First-principles data

C9H16B9NO (space group P-1) by r2SCAN+rVV10 => bulk over shear modulus 1.94, longitudinal sound speed 3.83 km/s, transverse sound speed 2.12 km/s, mean sound speed 2.36 km/s, Debye temperature 341 K, minimum lattice thermal conductivity 1.1 W/(m K)
Sr2Rh4ZnSb3 (space group P-4m2) by r2SCAN meta-GGA (remark: metallic, and in good metals electrons carry most of the heat) => bulk over shear modulus 3.71, longitudinal sound speed 4.23 km/s, transverse sound speed 1.89 km/s, mean sound speed 2.13 km/s, Debye temperature 229 K, minimum lattice thermal conductivity 0.58 W/(m K)